cubic CoSi2 (Fm-3m, no. 225), freestanding 1.84-nm-thick (111)-oriented thin film, 18 atomic planes, both surfaces ending in Si 0.77 Å above the adjacent Co plane as cut, ordered H overlayer adsorbed on the upper surface at a coverage of 8.2 atoms nm⁻²
functional: PBEsol on rescaled r2SCAN geometries
remark: not checked against measurements
adsorption energy per H atom relative to ½ H2 (negative = bound, no ZPE): -0.48 eV

amorphous In-Ga-Zn oxide (In:Ga:Zn = 1:4:1), O atom (bonded to 2 Ga and 1 Zn; 3.43 Å from the defect) at an O vacancy holding one H (charge +1; as H on metal; the missing O was bonded to 3 Ga; nearest metals Ga at 1.8 Å, Ga at 2.3 Å, Ga at 2.8 Å, Ga at 3.0 Å and Ga at 3.1 Å)
functional: HSE06 on r2SCAN geometries
remark: such values missed their lab check; a learned potential made the glass
¹⁷O quadrupole coupling C_Q (eQV_zz/h): 5.27 MHz

the gas-phase ion-pair formation e⁻ + C6F12O → (CF3)2CFCO⁺ + C2F5⁻ + e⁻, parent molecule: perfluoro(2-methyl-3-pentanone)
functional: ωB97M-V//ωB97X-D3(BJ)
remark: not checked against measurements
thermochemical threshold at 0 K: 9.82 eV

bare Mo(110), reaction [C6H5O]* + MoCl5 → Cl* + [C6H5O]MoCl4* at a full inhibitor layer of phenol (bound by phenol → C6H5O* + ½ H2; 2.6 per nm²), 1.54 nm² cell
functional: rev-vdW-DF2//r2SCAN+rVV10
remark: not checked against measurements
ΔE‡ relative to the separated reactants: -0.37 eV
reaction energy from the separated reactants to the adsorbed products: -0.40 eV

hydroxylated monoclinic HfO2(-111), with 2.3 terminal OH and 2.3 bridging OH per nm², band of the symmetric C-H stretch of CH3 bonded to N (2 modes per cell) at the reacting site after the step O-H* + SiMe2(NMe2)2 → O-SiMe2(NMe2)* + HNMe2, 1.3 nm² cell
functional: rev-vdW-DF2
remark: not checked against measurements; the product may have lower forms
out-of-plane IR intensity per cell: 43 km/mol

the aqueous cleavage of the In-O bond of InF2(H2O)-OIn(OH)2(H2O) (a cluster model of In2O3) by F⁻, 3 further explicit waters, etchant at 1 mol/L, a path on which the metal first binds the new group
functional: LC-ωPBE-D3(BJ)/SMD//B3LYP-D4
remark: this method missed its lab check; the metal has fewer neighbors than in many solids, so may react far more easily than its film; the metal may hold too few waters; ωB97M-V's barriers on metals are below measured ones; forms with a further bridge, which can be much lower, were left out
free energy of activation ΔG_act (25 °C, max. rise from reactants or any prior minimum): 51.8 kJ mol⁻¹
log10 of the Eyring rate constant per bond (s⁻¹) at 25 °C and 1 M etchant: 3.7

baddeleyite (ZrO2), interstitial Na diffusion, path: the lowest for long-range travel within one plane, charge +1
functional: PBEsol
remark: a rival form or path lies close; not checked against measurements
lowest principal value of the elastic dipole difference, saddle point minus orientation-averaged ground state (positive = expansive): -3.1 eV
intermediate principal value of the saddle-point elastic dipole tensor relative to the orientation-averaged ground state (positive = expansive): 12.5 eV
highest principal value of the activation elastic dipole tensor (saddle point minus orientation-averaged ground state, positive for expansion): 16.5 eV

glassy InGaZnO4, H atom (neighbours Ga at 1.60 Å (which has 3 O); nearest O at 2.71 and 2.79 Å) at an O vacancy holding one H (charge +1; as H on metal; the missing O was bonded to 1 Ga and 2 Zn; nearest metals Ga at 1.7 Å, Zn at 2.2 Å, Zn at 2.3 Å, Ga at 3.2 Å and Ga at 3.4 Å)
functional: HSE06 on r2SCAN geometries
remark: such values missed their lab check, which had only other elements; a learned potential made the glass
²H quadrupolar coupling constant (C_Q): 0.069 MHz
electric-field-gradient (EFG) asymmetry η: 0.08

adsorbed CH3C(CH2)CH3 on N/Ti-terminated TiN(100)
functional: rev-vdW-DF2
remark: this method missed its lab check
adsorbate binding energy (negative = attractive): -0.64 eV
formation energy (reference species: CH4(g), H2(g)): 2.65 eV

(2×1)-reconstructed Si(100) surface with one Si–OH and one Si–H per dimer, all Si–OH on the same side of the row, Hf atom (in C12H33HfN4; bonded to 4 N, and to O of the surface) of reacted Hf(NEtMe)4 (turned into C12H33HfN4 (with H from the slab, on O)), at a coverage of 0.42/nm²
functional: r2SCAN on r2SCAN+rVV10 geometries
remark: other products may be lower; less sure, as electrons probably drifted into a level that the hole pulls down
Bader charge of Hf with the core hole (hole charge included): 2.44 e
Bader electron gain ΔN of the adsorbate in response to core ionization (overestimates the transferred charge): 0.24

bare GaN (10-10) slab subjected to −3.0% in-plane strain, neutral Mg atom on Ga's site, 1.24 nm² supercell
functional: RPBE//r2SCAN+rVV10
remark: r2SCAN+rVV10 missed its lab check
ΔE_seg(L6→L1, the top layer), negative for favourable segregation: -0.76 eV
segregation energy from the 6th to the 2nd atomic layer, negative if favorable: 0.05 eV
E_seg(6→3), negative = favourable: -0.29 eV
segregation energy from the sixth to the fourth atomic layer, negative if favourable: -0.03 eV

clean Ge(001)-(2×1) surface, reaction Sn (adatom) + Ge (top layer) → Sn (top layer) + Ge (adatom) (an adatom's exchange into the top layer), 2.56 nm² supercell
functional: r2SCAN+rVV10
change in zero-point energy on reaction: -0.01 eV

fcc Cu(332) with a flat, clean surface, primitive surface cell
functional: r2SCAN + Boltzmann transport
remark: this method missed its lab check
1 − p, with p the Fuchs specularity parameter (0 for specular reflection): 0.319
dρ/d(1/t) per surface in the thick-film limit, averaged over transport directions: 3.78 μΩ cm nm
Δρ·d per surface, thick-film limit, I ∥ [1-10]: 1.90 μΩ cm nm
Δρ·d per surface, thick-film limit, I ∥ [11-3]: 5.66 μΩ cm nm
1 - p, unrelaxed (0 for a specular surface): 0.316
surface-scattering contribution to the resistivity–thickness product per surface, thick-film limit, for fully diffuse scattering (p = 0): 11.85 μΩ cm nm

reaction Ta(N(CH3)2)3(NH)* → Ta(HN(CH3)2)(N(CH3)2)2N* on N-terminated ε-TaN(10-11)
functional: harmonic transition-state theory on rev-vdW-DF2
remark: this method missed its lab check on barriers
decadic logarithm of the forward rate coefficient in s⁻¹ at 200 °C: -0.2
decadic logarithm of the forward rate coefficient in s⁻¹ at 300 °C: 2.2
decadic logarithm of the forward rate coefficient in s⁻¹ at 400 °C: 3.8
decadic logarithm of the backward rate coefficient in s⁻¹ at 300 °C: 4.8

a-Si3N4 with 4.3 NH2/nm² and 4.3 NH/nm², reaction [C11H19O2]* + Mo(CO)6 → [C11H19O2]Mo(CO)5* + CO at a full inhibitor layer of 2,2,6,6-tetramethyl-3,5-heptanedione (enol) (bound by Hthd + NH2* → C11H19O2* + NH3; 1.7 per nm²), less one molecule per cell,, surface cell area 1.16 nm²
functional: rev-vdW-DF2//r2SCAN+rVV10
remark: not checked against measurements; its edge-sharing tetrahedra may be unusually reactive; one patch of a glass that a learned potential made; the reference layer relaxed to a lower form; the slab has a lower form
ΔE‡ relative to the separated reactants: 1.10 eV
activation energy E_a referenced to the adsorbed state: 1.62 eV
reaction energy from the separated reactants to the adsorbed products: 0.53 eV
E(separated products) − E(separated reactants): 0.81 eV

gas-phase ligand exchange between GaF3 and SiH2Cl2 to form GaClF2 and SiH2ClF
functional: ωB97M-V//ωB97X-D3(BJ)
Eckart κ(T) for the highest transition state at T = 100 °C: 1
Eckart κ(T) for the highest transition state at T = 200 °C: 1
Eckart κ(T) for the highest transition state at T = 300 °C: 1
Eckart κ(T) for the highest transition state at T = 400 °C: 1